Calculated properties

Task: estimate the DD-r2SCAN result for a Ru substitutional on In (Ru_In) in bixbyite In2O3 (No. 206) (charge-state-specific ground-state geometry) (remark: the supercell may bias an open shell's anisotropy; not checked against measurements).
Answer: lowest principal value of the elastic dipole tensor for q = +2, EF = E_VBM (positive = expansive) -6.4 eV, median eigenvalue of Pij for q = +2 and EF = Ev (positive = lattice expansion) -6.4 eV and P_max(q = +2, EF = E_VBM), largest eigenvalue of the elastic dipole tensor (positive = expansion) -1.9 eV

Task: estimate the DFT-HSE06 result for a Mo substitutional on Si (Mo_Si) in 4H-SiC (No. 186) (charge-state-specific ground-state geometry) (remark: not checked against measurements).
Answer: lowest principal value of the elastic dipole tensor for q = +1, EF = E_VBM (positive = expansive) 2.2 eV, median eigenvalue of Pij for q = +1 and EF = Ev (positive = lattice expansion) 10.2 eV and P_max(q = +1, EF = E_VBM), largest eigenvalue of the elastic dipole tensor (positive = expansion) 12.8 eV

Task: estimate the DFT-r2SCAN result for interstitial W in wurtzite GaN (P63mc) (in its lowest form at each charge) (remark: not checked against measurements).
Answer: lowest principal value of the elastic dipole tensor for q = +4, EF = E_VBM (positive = expansive) 17.5 eV, median eigenvalue of Pij for q = +4 and EF = Ev (positive = lattice expansion) 34.3 eV and P_max(q = +4, EF = E_VBM), largest eigenvalue of the elastic dipole tensor (positive = expansion) 35.6 eV

Task: estimate the DFT-r2SCAN result for interstitial Cr in wurtzite AlN (P63mc) (in the lowest form on its migration path) (remark: the supercell may bias an open shell's anisotropy; not checked against measurements).
Answer: minimum principal component of the elastic dipole tensor for q = 0 (positive = expansive) 4.0 eV, second-largest principal component of the elastic dipole tensor for charge state 0 (positive if the defect expands the lattice) 14.9 eV and maximum eigenvalue of the elastic dipole tensor Pij for q = 0 (positive = expansive) 14.9 eV

Task: estimate the DFT-HSE06 result for the In–F complex (In_Si–F_i) in diamond cubic Si (No. 227) (charge-state-specific ground-state geometry).
Answer: minimum principal component of the elastic dipole tensor for q = 0 (positive = expansive) 10.9 eV, second-largest principal component of the elastic dipole tensor for charge state 0 (positive if the defect expands the lattice) 12.1 eV and maximum eigenvalue of the elastic dipole tensor Pij for q = 0 (positive = expansive) 20.3 eV

Q: What does DFT-HSE06 give for the As vacancy (V_As) in cubic BAs (charge-state-specific ground-state geometry) (remark: the same atoms are lower as another defect; the spin is unsure; not checked against measurements)?
A: The lowest principal value of the elastic dipole tensor for q = -1, EF = E_VBM (positive = expansive) is -5.3 eV, the median eigenvalue of Pij for q = -1 and EF = Ev (positive = lattice expansion) is -0.6 eV and the P_max(q = -1, EF = E_VBM), largest eigenvalue of the elastic dipole tensor (positive = expansion) is -0.6 eV.

Task: estimate the DD-r2SCAN result for the Cl–vacancy complex (Cl_O–V_O) in alpha-Al2O3 (No. 167) (at the global minimum of its migration energy profile) (remark: a rival form or path lies close; not checked against measurements).
Answer: lowest principal value of the elastic dipole tensor for q = +1, EF = E_VBM (positive = expansive) 8.7 eV, median eigenvalue of Pij for q = +1 and EF = Ev (positive = lattice expansion) 12.8 eV and P_max(q = +1, EF = E_VBM), largest eigenvalue of the elastic dipole tensor (positive = expansion) 27.4 eV

Q: What does DFT-HSE06 give for Cr on Hf's site in HfZrO4 (Pc) (an ordered alloy, in its lowest form at each charge) (remark: the supercell may bias an open shell's anisotropy; not checked against measurements)?
A: The lowest principal value of the elastic dipole tensor for q = -1, EF = E_VBM (positive = expansive) is -4.3 eV, the median eigenvalue of Pij for q = -1 and EF = Ev (positive = lattice expansion) is -3.0 eV and the P_max(q = -1, EF = E_VBM), largest eigenvalue of the elastic dipole tensor (positive = expansion) is 3.6 eV.

Task: estimate the DFT-PBEsol result for an Ag substitutional on Ni (Ag_Ni) in B31 NiSi (remark: not checked against measurements).
Answer: lowest principal elastic dipole moment (positive sign: defect expands the lattice) 8.7 eV, intermediate principal elastic dipole component (sign convention: positive = expansive) 10.7 eV and maximum eigenvalue of the elastic dipole tensor Pij (positive = expansive) 11.3 eV

Task: estimate the DFT-r2SCAN result for interstitial H in wurtzite BeO (P63mc) (in the lowest form on its migration path) (remark: not checked against measurements).
Answer: lowest principal value of the elastic dipole tensor for q = -1, EF = E_VBM (positive = expansive) 8.1 eV, median eigenvalue of Pij for q = -1 and EF = Ev (positive = lattice expansion) 9.9 eV and P_max(q = -1, EF = E_VBM), largest eigenvalue of the elastic dipole tensor (positive = expansion) 9.9 eV

Task: estimate the DD-r2SCAN result for interstitial C in monoclinic HfO2 (P21/c) (in its lowest form at each charge) (remark: the supercell may bias an open shell's anisotropy; not checked against measurements).
Answer: lowest principal value of the elastic dipole tensor for q = +1, EF = E_VBM (positive = expansive) 1.0 eV, median eigenvalue of Pij for q = +1 and EF = Ev (positive = lattice expansion) 6.0 eV and P_max(q = +1, EF = E_VBM), largest eigenvalue of the elastic dipole tensor (positive = expansion) 11.2 eV

Q: What does DD-r2SCAN give for the F–H complex (F_i–H_i) in monoclinic ZrO2 (charge-state-specific ground-state geometry) (remark: not checked against measurements)?
A: The minimum principal component of the elastic dipole tensor for q = 0 (positive = expansive) is -0.3 eV, the second-largest principal component of the elastic dipole tensor for charge state 0 (positive if the defect expands the lattice) is 6.9 eV and the maximum eigenvalue of the elastic dipole tensor Pij for q = 0 (positive = expansive) is 9.6 eV.

Q: What does DFT-r2SCAN give for the F–H complex (F_O–H_i) in rock salt MgO (charge-state-specific ground-state geometry) (remark: not checked against measurements)?
A: The minimum principal component of the elastic dipole tensor for q = 0 (positive = expansive) is 8.2 eV, the second-largest principal component of the elastic dipole tensor for charge state 0 (positive if the defect expands the lattice) is 8.2 eV and the maximum eigenvalue of the elastic dipole tensor Pij for q = 0 (positive = expansive) is 18.4 eV.

Task: estimate the DFT-r2SCAN result for the As–H complex (As_Si–H_i) in alpha-quartz SiO2 (No. 154) (charge-state-specific ground-state geometry) (remark: not checked against measurements).
Answer: minimum principal component of the elastic dipole tensor for q = 0 (positive = expansive) 2.1 eV, second-largest principal component of the elastic dipole tensor for charge state 0 (positive if the defect expands the lattice) 5.9 eV and maximum eigenvalue of the elastic dipole tensor Pij for q = 0 (positive = expansive) 10.3 eV

Q: What does DFT-r2SCAN give for a vanadium substitutional on Ti in anatase TiO2 (charge-state-specific ground-state geometry) (remark: not checked against measurements)?
A: The lowest principal value of the elastic dipole tensor for q = +1, EF = E_VBM (positive = expansive) is -3.7 eV, the median eigenvalue of Pij for q = +1 and EF = Ev (positive = lattice expansion) is -3.5 eV and the P_max(q = +1, EF = E_VBM), largest eigenvalue of the elastic dipole tensor (positive = expansion) is -1.1 eV.

Task: estimate the RPBE result for the Sn–vacancy complex (Sn_Rh–V_Rh) in Rh (No. 225) (at the global minimum of its migration energy profile) (remark: the same calculation in PBEsol missed its lab check).
Answer: lowest principal elastic dipole moment (positive sign: defect expands the lattice) -0.4 eV, intermediate principal elastic dipole component (sign convention: positive = expansive) 1.8 eV and maximum eigenvalue of the elastic dipole tensor Pij (positive = expansive) 2.6 eV

Q: What does RPBE give for the W–vacancy complex (W_Nb–V_Nb) in bcc Nb (at the global minimum of its migration energy profile) (remark: a rival form or path lies close; the same calculation in PBEsol missed its lab check)?
A: The lowest principal elastic dipole moment (positive sign: defect expands the lattice) is -10.4 eV, the intermediate principal elastic dipole component (sign convention: positive = expansive) is -10.4 eV and the maximum eigenvalue of the elastic dipole tensor Pij (positive = expansive) is -10.3 eV.

Task: estimate the DD-r2SCAN result for a N substitutional on O (N_O) in cubic Y2O3 (charge-state-specific ground-state geometry) (remark: the supercell may bias an open shell's anisotropy; not checked against measurements).
Answer: minimum principal component of the elastic dipole tensor for q = 0 (positive = expansive) 0.8 eV, second-largest principal component of the elastic dipole tensor for charge state 0 (positive if the defect expands the lattice) 2.7 eV and maximum eigenvalue of the elastic dipole tensor Pij for q = 0 (positive = expansive) 5.2 eV

Task: estimate the DFT-r2SCAN result for a substitutional Cd atom (Cd_Ru) in hcp Ru (remark: the same calculation in PBEsol missed its lab check).
Answer: lowest principal elastic dipole moment (positive sign: defect expands the lattice) 8.9 eV, intermediate principal elastic dipole component (sign convention: positive = expansive) 8.9 eV and maximum eigenvalue of the elastic dipole tensor Pij (positive = expansive) 13.7 eV

Task: estimate the RPBE result for a Li substitutional on Al (Li_Al) in L12 ScAl3 (remark: not checked against measurements).
Answer: lowest principal elastic dipole moment (positive sign: defect expands the lattice) 0.7 eV, intermediate principal elastic dipole component (sign convention: positive = expansive) 0.7 eV and maximum eigenvalue of the elastic dipole tensor Pij (positive = expansive) 1.5 eV

Q: What does DD-r2SCAN give for Li on Zn's site next to Sn on Ga's site in InGaZnO4 (P2/m) (with its cations ordered, in its lowest form at each charge) (remark: not checked against measurements)?
A: The minimum principal component of the elastic dipole tensor for q = 0 (positive = expansive) is 5.7 eV, the second-largest principal component of the elastic dipole tensor for charge state 0 (positive if the defect expands the lattice) is 6.1 eV and the maximum eigenvalue of the elastic dipole tensor Pij for q = 0 (positive = expansive) is 6.2 eV.

Task: estimate the DFT-PBEsol result for a Sn substitutional on Co (Sn_Co) in ε-CoSi (remark: not checked against measurements).
Answer: lowest principal elastic dipole moment (positive sign: defect expands the lattice) 21.0 eV, intermediate principal elastic dipole component (sign convention: positive = expansive) 21.0 eV and maximum eigenvalue of the elastic dipole tensor Pij (positive = expansive) 26.1 eV

Q: What does DFT-r2SCAN give for the As–vacancy complex (As_N–V_N) in rock salt ZrN (No. 225) (at the global minimum of its migration energy profile) (remark: a rival form or path lies close; not checked against measurements)?
A: The lowest principal elastic dipole moment (positive sign: defect expands the lattice) is 21.6 eV, the intermediate principal elastic dipole component (sign convention: positive = expansive) is 27.0 eV and the maximum eigenvalue of the elastic dipole tensor Pij (positive = expansive) is 27.0 eV.

Task: estimate the DFT-HSE06 result for Cu on Si's site in Si2N2O (Cmc21) (in its lowest form at each charge) (remark: the supercell may bias an open shell's anisotropy; not checked against measurements).
Answer: lowest principal value of the elastic dipole tensor for q = -1, EF = E_VBM (positive = expansive) 3.8 eV, median eigenvalue of Pij for q = -1 and EF = Ev (positive = lattice expansion) 6.4 eV and P_max(q = -1, EF = E_VBM), largest eigenvalue of the elastic dipole tensor (positive = expansion) 13.0 eV